r²SCAN on HSE06 geometries gives the magnesium–iron complex (Mg_Ga–Fe_Ga) in beta-gallia [C2/m, no. 12] (charge -1, spin 5/2, on the Ga site with 6 O at a mean 2.00 Å and the Ga site with 6 O at a mean 2.00 Å, about C1 symmetry, nucleus: O with 2 Ga at 1.83 to 1.84 Å and 1 Fe at 1.98 Å, 1.98 Å from the atom with the most spin) a ¹⁷O CQ of 5.68 MHz and a spin density integrated over the atom's Voronoi cell of 0.114 electrons. DD-PBE0 on HSE06 geometries gives vanadium (V, which isn't a vacancy) on Hf's site in HfSiO4 [I41/amd] (charge -1, spin 1, about Cs symmetry, nucleus: O with 1 Si at 1.62 Å, 1 Hf at 2.10 Å and 1 V at 2.28 Å, 2.28 Å from the atom with the most spin) (remark: the sign means little, as η is near 1) a ¹⁷O CQ of 3.00 MHz. r²SCAN on HSE06 geometries predicts that osmium incorporated on the aluminum sublattice (Os_Al) in corundum (aluminium oxide) (charge +1, spin 1, about C1 symmetry, nucleus: O with 3 Al at 1.88 to 2.07 Å and 1 Os at 2.00 Å, 2.0 Å from the atom with the most spin) (remark: not fully relaxed) has a ¹⁷O CQ of -3.12 MHz and a spin density integrated over the atom's Voronoi cell of 0.055 electrons. DD-PBE0 on HSE06 geometries gives the hydrogen–vacancy complex (Hᵢ–V_O) in zircon (ZrSiO₄) (charge 0, spin 1/2, about Cs symmetry, nucleus: O with 1 Si at 1.63 Å and 2 Zr at 2.18 to 2.20 Å, 2.18 Å from the atom with the most spin) (remark: this charge is never the stable one; the sign means little, as η is near 1) a ¹⁷O CQ of 2.91 MHz. r²SCAN on HSE06 geometries gives the niobium–magnesium complex (Nb_Zr–Mg_Zr) in monoclinic zirconium oxide (charge -2, spin 1/2, about C1 symmetry, nucleus: O with 1 Nb at 2.00 Å, 1 Zr at 2.00 Å and 1 Mg at 2.04 Å, 2.0 Å from the atom with the most spin) a ¹⁷O CQ of 1.50 MHz and a spin density integrated over the atom's Voronoi cell of 0.010 electrons. r²SCAN on HSE06 geometries gives Ga on Si's site next to Ge on Si's site in α-quartz SiO2 [P3221] (charge 0, spin 1/2, about C1 symmetry, nucleus: O with 1 Si at 1.62 Å and 1 Ge at 1.71 Å, 2.8 Å from the atom with the most spin) (remark: HSE06, which gave the structure, may spread the hole too far) a ¹⁷O CQ of -6.65 MHz and a spin density integrated over the atom's Voronoi cell of 0.043 electrons. r²SCAN on HSE06 geometries predicts that tantalum incorporated on the hafnium sublattice (Ta_Hf) in ordered Hf₀.₅Zr₀.₅O₂ [Pc, no. 7] (polar orthorhombic phase, Hf and Zr in alternate (001) planes, charge -2, spin 1/2, about C1 symmetry, nucleus: O with 1 Hf at 2.06 Å, 2 Zr at 2.07 to 2.51 Å and 1 Ta at 2.10 Å, 2.1 Å from the atom with the most spin) (remark: this charge is never the stable one) has a ¹⁷O CQ of -1.33 MHz and a spin density integrated over the atom's Voronoi cell of 0.053 electrons. DD-PBE0 on HSE06 geometries predicts that F on O's site next to Ti on Hf's site in monoclinic HfO2 [P21/c] (charge -1, spin 1, on the O site with 3 Hf at a mean 2.08 Å, about C1 symmetry, nucleus: O with 3 Hf at 2.10 to 2.19 Å and 1 Ti at 2.23 Å, 2.23 Å from the atom with the most spin) (remark: the sign means little, as η is near 1) has a ¹⁷O CQ of 0.62 MHz. r²SCAN on HSE06 geometries gives scandium incorporated on the lanthanum sublattice (Sc_La) in hexagonal lanthanum(III) oxide (charge +1, spin 1/2, about Cs symmetry, nucleus: O with 4 La at 2.38 to 2.46 Å, 3.0 Å from the atom with the most spin, mean of 2 alike) a ¹⁷O CQ of -0.82 MHz and a spin density integrated over the atom's Voronoi cell of 0.030 electrons. r²SCAN on HSE06 geometries predicts that Ag on Zn's site next to a vacancy of O in wurtzite ZnO [P63mc] (charge 0, spin 1/2, about Cs symmetry, nucleus: O with 4 Zn at 1.93 to 1.99 Å, 3.13 Å from the atom with the most spin) (remark: this charge is never the stable one) has a ¹⁷O CQ of -0.84 MHz and a spin density integrated over the atom's Voronoi cell of 0.036 electrons. r²SCAN on HSE06 geometries gives N on O's site next to N on O's site in rutile GeO2 [P42/mnm] (charge -1, spin 1/2, about C1 symmetry, nucleus: O with 3 Ge at 1.87 to 1.93 Å, 2.68 Å from the atom with the most spin) a ¹⁷O CQ of 7.58 MHz and a spin density integrated over the atom's Voronoi cell of 0.020 electrons. r²SCAN on HSE06 geometries predicts that F on O's site next to F on O's site in rutile TiO2 [P42/mnm] (charge +1, spin 1/2, about C1 symmetry, nucleus: O with 3 Ti at 1.86 to 2.02 Å, 2.02 Å from the atom with the most spin) (remark: this charge is never the stable one; the sign means little, as η is near 1) has a ¹⁷O CQ of 1.12 MHz.